Task: estimate the rev-vdW-DF2 result for breakdown of CH3CCH2N(CH3)CH3 already adsorbed on Ni/Si-terminated NiSi(111) into N(CH3)2* and CH3CCH2* (remark: not checked against measurements).
Answer: Δ_rE for separately adsorbed species -0.96 eV

Q: What does transition-state theory on optB88-vdW//r2SCAN+rVV10 give for the reaction iPrOH → OiPr* + H* (by O-H scission; iPrOH = isopropanol) on amorphous Al2O3 film surface with an areal OH density of 7.2/nm² (1.11 nm² cell, gas at 10 Pa) (remark: r2SCAN+rVV10 missed its lab check on sticking probabilities; one patch of a glass that a learned potential made; the slab has a lower form; with estimated vibrations)?
A: The log10 k_fwd (k_fwd in s⁻¹, adsorbed reactant) at 250 °C is 7.7.

Task: estimate the RPBE on rev-vdW-DF2 geometries result for Ir single atom on pristine 1H-phase TaS2 monolayer, free-standing (remark: not checked against measurements; a trap on the path costs more to leave).
Answer: permeation barrier across the sheet, referenced to the landing site 2.41 eV

Q: What does LAK give for the La_Hf substitution in the W(110)/amorphous HfO2/W(110) sandwich containing 6.2 extra O per nm² (2.7 Å from the electrode's outer plane at interface 1, at a site bonded to 7 O, 8.8×10¹³ per cm²) (remark: one site in one model)?
A: The number of electrons transferred from the defect to the electrode (Bader) is -0.11 and the net atomic charge of La from Bader analysis is 2.12 e.

Q: What does TASK give for L12 Pt3Ag (remark: not checked against measurements)?
A: The ρ₀λ figure of merit in the constant-mean-free-path approximation is 6.99 ×10⁻¹⁶ Ω m².

Q: What does ωB97M-V//r2SCAN+rVV10 give for the reaction Ga* + 3 F* + 2 CH4(g) → Ga vacancy + GaF(CH3)2(g) + 2 HF(g) at a top Ga atom (originally bonded to 5 F) on GaF3(01-12) at its fivefold site (2.01 nm² cell) (remark: r2SCAN+rVV10 missed its lab check on which materials etch)?
A: The overall reaction energy per atom removed is 6.03 eV.

Q: What does one-shot HSE06 on r2SCAN+rVV10 orbitals and geometries give for a (210) slab in vacuum with 9 cation layers cleaved from bulk rock-salt MgO (space group Fm-3m) (bare) (remark: not checked against measurements)?
A: The surface energy γ (mean of both faces) is 1.7 J/m² and the energy relative to the bulk rock salt (Fm-3m) phase is 472.3 meV per cation.

Q: What does r2SCAN meta-GGA give for V_O defect in amorphous Ga-Zn oxide, Ga/Zn = 5/1 (mean over O sites bonded to 3 Ga) (remark: a learned potential made the glass; not checked against measurements)?
A: The E − ⟨E⟩ over O sites at q = +2 is 0.02 eV.

Task: estimate the r2SCAN meta-GGA result for In2O3 (Ia-3) doped on In sites at an atomic ratio Hf/(Hf + In) = 6.25% (1.9×10²¹ cm⁻³) (periodic array of neutral dopants, site beside 6 O, at the undoped r2SCAN lattice, site symmetry 2, no spin-orbit coupling) (remark: not checked against measurements; another form is close in energy, and other methods may prefer it).
Answer: shift of the valence band maximum on doping, referenced to the host atomic cores -0.098 eV, Bloch spectral weight of the VB edge 90 %, Hf share of the VB edge 0.2 %, doping-induced conduction band edge shift (aligned at the host cores) 0.076 eV, Bloch spectral weight of the CB edge 98 % and Hf share of the CB edge 1.5 %

Task: estimate the rev-vdW-DF2 result for SiCl3N(C(CH3)(NCH3))(CH3)_ad → SiCl2N(C(CH3)(NCH3))(CH3)_ad + Cl_ad at the silicon-terminated (011) surface of MnP-structured RhSi (b < a < c) (remark: this method missed its lab check; the saddle is mainly another motion than the bond's breaking).
Answer: E_TS − E(gas-phase reactant) -0.84 eV

Task: estimate the r2SCAN+rVV10//rev-vdW-DF2 result for CH3CHCH* → CH2CHCH* + H* on the Si-terminated tetragonal WSi2(112) surface (remark: not checked against measurements).
Answer: Δ_rE for separately adsorbed species -0.56 eV

Q: What does harmonic transition-state theory on rev-vdW-DF2 give for the detachment of the hexafluoroacetylacetonato ligand from Rh(hfac)(CO) to form Rh(CO) on Rh(211) (reactant and both products adsorbed) (hfac: hexafluoroacetylacetonate) (remark: this method missed its lab check on barriers)?
A: The lg(k_fwd/s⁻¹) at 200 °C is 3.7, the lg(k_fwd/s⁻¹) at 300 °C is 5.2, the lg(k_fwd/s⁻¹) at 400 °C is 6.3 and the lg(k_rev/s⁻¹) at 300 °C, site-normalised, unit coverages is 5.2.